Compound	Space group	Case	Functional	Remark	Result
P42/nmc-phase Hf0.5Zr0.5O2 whose cation sites are 3.12% Y and whose anion sites are 1.56% H	-	zero pressure, one Zr16Hf15YO63H SQS	DFT-PBEsol	not checked against measurements	min(apc, bpc, cpc) 5.063 Å; second-longest pseudocubic lattice parameter 5.065 Å; long-axis lattice parameter of the pseudocubic cell 5.173 Å
wurtzite AlN with In on 4.17% of the cation sites and Lu on 4.17% of the cation sites	-	stress-free, one quasi-random Al44In2Lu2N48 cell, single domain	r2SCAN+rVV10	this method missed its lab check	piezoelectric strain constant d33 6.1 pm/V; piezoelectric strain constant d31 -2.5 pm/V; piezoelectric strain constant d15 -2.9 pm/V; thin-film piezoelectric coefficient d33,f along c, substrate-clamped 4.45 pm/V
cyclo[CCHCHCHCH] adsorbed on Ir(111)	-	-	r2SCAN+rVV10//rev-vdW-DF2	the same calculation in rev-vdW-DF2 missed its lab check	ΔE_form (ref. CH4(g) and H2(g)) 5.23 eV
the aqueous oxidation of the Ge-Ge bond of GeH(GeH3)(SiH3)-GeH3 (a cluster model of SiGe) by peracetic acid	-	3 further explicit waters, etchant at 1 mol/L, one-step oxidation	ωB97M-V/C-PCM//B3LYP-D4	this method missed its lab check; the change with temperature is unreliable; B3LYP-D4 and ωB97M-V disagree, so the saddle may be misplaced; probably too high, as this functional overestimates saddles with a long O-O bond; ωB97M-V's barriers for Ge and SiGe are far above those from measured etch rates	lg(k/s⁻¹) per bond from Eyring theory at 80 °C and c(etchant) = 1 mol/L -13.2
free-standing Hf0.5Zr0.5O2 slab (parent phase: polar orthorhombic Pca21, orientation: (001), cation layers: 2)	-	[001] polar axis, Hf and Zr on alternating atomic planes, coverage per 26 Å² of 1 OH⁻ (positive face) and 1 H⁺ (negative face)	r2SCAN+rVV10	the same calculation in HSE06 missed its lab check; it may have no barrier to the lower form; sensitive to the arrangement of H; only metastable; the k-mesh can miss a band edge	bulk-referenced ionization potential of the positively polarized surface 6.99 eV; E_vac − E_VBM(bulk) at the negative polar surface 6.60 eV
wurtzite AlN co-doped with Zn (16.7% of cation sites) and Si (16.7% of cation sites)	-	(0001) film, +1% biaxial strain, one Al32Zn8Si8N48 SQS	DFT-PBEsol	not checked against measurements	open-circuit LA velocity along c, vL^D 9.82 km/s
otherwise H-covered Si(110)	-	band of the Si-H stretch of SiH3 bonded to Ge (2 modes per cell) at the reacting site after the step Si2H6(g) → SiH3* + SiH3* (at two bonded surface atoms (bare Ge and bare Ge)), 1.3 nm² cell	rev-vdW-DF2	the product may have lower forms	average length of the bonds undergoing the stretching vibration 1.490 Å
surface reaction SiHOC(CH3)(CHC(CH3)(O))(ads) → SiOC(CH3)(CHC(CH3)(O))(ads) + H(ads) on MnP-type RhSi(011) with Si termination (lattice parameters b < a < c)	-	-	harmonic transition-state theory on rev-vdW-DF2	this method missed its lab check on barriers	log10 of the forward rate constant in s⁻¹ at 200 °C 5.5; log10 of the forward rate constant in s⁻¹ at 300 °C 6.9; log10 of the forward rate constant in s⁻¹ at 400 °C 7.9; log₁₀(k_−1/s⁻¹), reverse step, per site with θ = 1 for each reacting adsorbate, T = 300 °C 11.4
single gas-phase pair of neutral Tc and W atoms	-	lowest-energy state found, with respect to the isolated atoms	scalar-relativistic r2SCAN	not checked against measurements	E_int at R = 0.35 Å 10605.0 eV; E_int at R = 0.4 Å 7258.9 eV; E_int at R = 0.45 Å 5062.3 eV; E_int at R = 0.5 Å 3559.0 eV; E_int at R = 0.6 Å 1887.2 eV; E_int at R = 0.7 Å 1074.3 eV
monoclinic (P21/c) ZrO2 with Ca on 3.12% of the cation sites and Nb on 6.25% of the cation sites	-	stress-free, one quasi-random Zr29Nb2CaO64 cell	r2SCAN+rVV10	-	angle between the a and c axes of the monoclinic cell (β) 99.1 °; volume/cation 34.93 Å^3
bare Ru(0001)	-	F atom (bonded to 3 Ru of the surface) of the adsorbed product of the step WF6 → WF5* + F*, coverage 0.99 per nm²	r2SCAN on r2SCAN+rVV10 geometries	the product may have lower forms	F Bader charge (ground state) -0.65 e; atoms-in-molecules (AIM) charge on F with the core vacancy present and its charge counted -0.04 e; ΔN_Bader of the adsorbate (core-hole state minus ground state, overestimates charge transfer) 0.45
gas-phase abstraction pathway from CuI + CH3 to Cu + CH3I	-	-	PBE0-D3(BJ)//ωB97X-D3(BJ)	the same calculation in ωB97M-V missed its lab check on activation energies; the saddle lies below the separated products	enthalpic barrier at 298 K from infinitely separated reactants along the doublet reaction path 7.1 kJ mol⁻¹
bare W(110)	-	surface W atom (bonded to 10 W, and to 2 N of the adsorbate; level with the adsorbate-free surface's top heavy atom; one of 2 alike) beside reacted N2O (split into N2 (on W) and O (on W)), coverage 0.88 per nm²	r2SCAN on r2SCAN+rVV10 geometries	other products may be lower	W Bader charge (ground state) 0.36 e; atoms-in-molecules (AIM) charge on W with the core vacancy present and its charge counted -0.19 e
a shorted capacitor of wurtzite GaN (0001) between Ta-ended TaC(111) electrodes	-	8 cation planes thick, rock-salt TaC strained to fit the film, single domain, at the interface that the polarization points toward	r2SCAN+rVV10	not checked against measurements; an interface reacted; the film reconstructed here	area-normalised count of contacts from film nitrogen to electrode tantalum 34.2 per nm²; length of the shortest contact between nitrogen in the film and tantalum in the electrode 2.14 Å; mean interfacial bond length between film N and electrode Ta 2.14 Å; area-normalised count of contacts from film gallium to electrode tantalum 11.4 per nm²; length of the shortest contact between gallium in the film and tantalum in the electrode 3.50 Å; mean interfacial bond length between film Ga and electrode Ta 3.50 Å
VSi2 (vanadium disilicide)	P6222	[0001](01-10) slip, slip between atomic layers separated by 0.64 Å	DFT-r2SCAN	not checked against measurements; this method probably overstates the magnetism	γ_usf with in-plane atomic positions held fixed and relaxation along the plane normal 3021 mJ/m²; normalized displacement at the GSFE curve maximum, with atoms relaxed only normal to the fault plane 0.23; ideal shear strength (atoms relaxed only normal to the slip plane) 39.52 GPa
bare (10-10) surface of GaN	-	etch step *NH2 + *NH → *N + NH3(g) (NH3 forming from NH2 and a neighbouring NH; once the site has reacted with 3 HCl), 0.99 nm² surface cell	r2SCAN+rVV10	not checked against measurements; the initial surface may have a lower form	reaction energy for infinitely separated products 4.16 eV; reaction energy (to the adsorbed products, before desorption) 2.61 eV
amorphous TiO2 surface with an OH density of 4.1 nm⁻²	-	reaction O-H* + Ru(PhEt)(Et-chd) → O-Ru(Et-chd)(PhEt·H)* (Ru(PhEt)(Et-chd) = (1-ethyl-1,4-cyclohexadiene)(ethylbenzene)ruthenium), 1.46 nm² supercell	HSE06-D3(BJ)//r2SCAN+rVV10	r2SCAN+rVV10 missed its lab check on barriers; a higher saddle may lie on the way; a lower path may exist; one patch of a glass that a learned potential made; the saddle covers only part of the step	ΔE‡ relative to the separated reactants -0.28 eV
melt-quenched amorphous InGaZnO4 (quench rate 270 K/ps)	-	Zn atom (bonded to 4 O; 3.83 Å from the defect) at an O vacancy holding one H (charge +1; as H on metal; the missing O was bonded to 2 In and 2 Ga; nearest metals Ga at 1.8 Å, In at 2.1 Å, Ga at 2.3 Å, In at 2.5 Å and In at 3.6 Å)	LAK on r2SCAN geometries	such values missed their lab check; a learned potential made the glass	⁶⁷Zn quadrupole coupling constant (C_Q) 17.5 MHz
3C-carborundum	F-43m	substitutional iodine impurity at the carbon site (I_C), [defect] = 1×10²⁰ cm⁻³, q = +3, ignoring scattering from mobile carriers	HSE06 (partly with r2SCAN force constants) + T-matrix and Boltzmann transport	the same calculation in r2SCAN missed its lab check on dopants that give free carriers; the defect's scattering is probably a little low; may not be converged in the phonon mesh; from a small supercell, whose images affect the defect strongly	lattice thermal conductivity at room temperature with a boundary scattering length of 20 nm 28.4 W/m-K; lattice thermal conductivity at room temperature with a boundary scattering length of 100 nm 57.9 W/m-K; lattice thermal conductivity at room temperature with a boundary scattering length of 1000 nm 87.9 W/m-K
the reaction Al(N(CH3)2)(iPr-amd)* → Al(iPr-amd)* + N(CH3)2* on Al/Ni-terminated NiAl(110)	-	iPr-amd: N,N'-diisopropylacetamidinate	RPBE//rev-vdW-DF2	the saddle has no imaginary mode on a rigid slab; the saddle is mainly another motion than the bond's breaking	activation energy from the adsorbed reactant 1.01 eV
gas-phase reaction TeH(nPr) → Te + C3H8	-	-	ωB97M(2)//PBE0-D3(BJ)	not checked against measurements; spin-orbit coupling is treated only roughly	enthalpy of reaction at 298 K 72.2 kJ mol⁻¹
pristine Cu(111)	-	tetrakis(dimethylamido)hafnium adsorbed on a full inhibitor layer of 1-hexyne (bound by BuCCH → C6H9* + ½ H2; 6.1 per nm²), less one molecule per cell,, 10 Pa gas pressure, 1.48 nm² cell	transition-state theory on r2SCAN+rVV10	not checked against measurements; the reference layer relaxed to a lower form; with estimated vibrations	base-10 logarithm of the equilibrium fractional coverage of the intact adsorbate at 250 °C, without reactions -8.4
pristine Pt(111)	-	tetrakis(dimethylamido)hafnium adsorbed on a full inhibitor layer of butanethiol (bound by BuSH → C4H9S* + ½ H2; 5.4 per nm²), less one molecule per cell,, 10 Pa gas pressure, 1.67 nm² cell	transition-state theory on optB88-vdW//r2SCAN+rVV10	not checked against measurements; with estimated vibrations	base-10 logarithm of the equilibrium fractional coverage of the intact adsorbate at 250 °C, without reactions -4.8
first transition state in the aqueous cleavage of the Zn-O bond of Zn(OH)(H2O)2-OGa(OH)2(H2O) (a cluster model of an oxide of In, Ga, Zn or Sn, such as IGZO or ITO) by F⁻	-	3 further explicit waters, etchant at 1 mol/L, a path on which the metal first binds the new group; at this point: Zn-F forms	B3LYP-D4/C-PCM	-	Zn–O distance to the leaving group 1.995 Å; magnitude of the unstable-mode frequency 107 cm-1; internuclear distance of the nascent Zn–F bond 2.506 Å; forming bond–leaving group bond angle 85 °
α-aluminium oxide	-	substitutional phosphorus impurity at the oxygen site (P_O)	DD-RSH-CAM	an unsure finite-size correction; the carriers may be the host's own; a charge may not be stable; the host's gap may be too wide; this method missed its lab check	trap level Et − Ev (7+/5+) 2.31 eV; trap depth Ec − Et (7+/5+) 7.67 eV
B-doped wurtzite Al0.67Sc0.33N with B on 16.7% of cation sites	-	(0001) film, +1% biaxial strain, one Al24Sc16B8N48 SQS	r2SCAN+rVV10	-	average Bader charge of Al 2.49 e; average Bader charge of Sc 1.90 e; average Bader charge of B 2.25 e; average Bader charge of N -2.25 e
amorphous indium-zinc oxide (1:1 In:Zn)	-	O atom (bonded to 4 In at 2.12 to 2.33 Å), no defects, quench #3	r2SCAN with semicore states	such values missed their lab check; a learned potential made the glass	C_Q(¹⁷O) 2.37 MHz
rutile-based superlattice of TiO2 and HfO2 layered parallel to the (001) plane	-	1 and 1 cation planes in turn, stress-free, space group Cmm2, the ideal rutile cell's axes a ≤ b, single domain at 0 K and fixed strain	DFT-PBEsol	the same calculation in r2SCAN+rVV10 missed its lab check; the cell is polar, so this may be a frozen ferroelectric's response; its symmetry isn't settled; undoped rutile TiO2 comes out much too soft	average total (electronic + ionic) dielectric constant 34.8; total (electronic + ionic) out-of-plane dielectric constant 28.7; static dielectric constant ε0 in the a direction 37.9; static εr along b 37.9; static k value in the c direction 28.7
the reaction CH3F* → CH3* + F* on Ni/Si-terminated NiSi(111)	-	-	harmonic transition-state theory on rev-vdW-DF2	this method missed its lab check on barriers; a structure isn't fully relaxed	log10 of the forward rate constant in s⁻¹ at 200 °C 8.3; log10 of the forward rate constant in s⁻¹ at 300 °C 9.0; log10 of the forward rate constant in s⁻¹ at 400 °C 9.4; log₁₀(k_−1/s⁻¹), reverse step, per site with θ = 1 for each reacting adsorbate, T = 300 °C -16.9; log10 of the reactive sticking probability at 300 °C -3.2
low-density amorphous SiO2	-	one CO molecule, guest at the saddle point in one glass model's migration bottleneck, inside a ring with 8 Si and 8 O members, centred 2.76 Å from the nearest atom before gas insertion, tightest contact C to O 2.85 Å	r2SCAN+rVV10	the glass is a bond-switching model	net Bader charge on the molecule 0.00 e; intramolecular bond distance 1.135 Å; largest single-atom displacement of the glass network 0.11 Å; glass strain energy 0.02 eV
dissociative electron ionisation of isolated Zn(CF3)2 (products: Zn(CF3), CF3⁺, 2 e⁻)	-	-	PBE0-D3(BJ)//ωB97X-D3(BJ)	not checked against measurements	thermochemical reaction threshold ΔE(0 K) 11.93 eV
gas-phase electron-impact dissociative ionization NiS + e⁻ → Ni⁺ + S + 2e⁻	-	-	PBE0-D3(BJ)//ωB97X-D3(BJ)	not checked against measurements	thermochemical reaction threshold ΔE(0 K) 11.18 eV